Calculated properties

DFT (LDA) predicts that Y2Co5As2 (P4/mmm) has an orbital magnetic moment of the most magnetic element of 0.010 μB, a Voigt-Reuss-Hill Poisson ratio ν_VRH of 0.299, a polycrystalline longitudinal sound velocity of 5.462 km s⁻¹, a transverse wave speed cT in a polycrystalline solid of 2.927 km s⁻¹ and a θD from elastic constants of 402.9 K. DFT-HSE06 gives Mn2CuAl5 (Amm2) a D(E) averaged from about 0.4 eV below to about 0.4 eV above EF of 0.283 states/eV per atom, a spin polarization near the Fermi level of -13.23 % and a maximum site-projected spin moment of 3.421 μB. SevenNet-l3i5 (machine-learned potential) gives Rh₃Pt₂ (R-3m, rhombohedral) (remark: without LO-TO splitting) a highest phonon wavenumber at q = 0 (without LO–TO splitting) of 240 cm⁻¹. HSE06+D3(BJ) predicts that VNi₂Te₆ (C2/m, monoclinic) (pressure: 6 GPa) has a D(E) averaged from about 0.2 eV below to about 0.2 eV above EF of 0.318 states/eV per atom, a spin polarization near the Fermi level of 41.98 % and a maximum site-projected spin moment of 1.989 μB.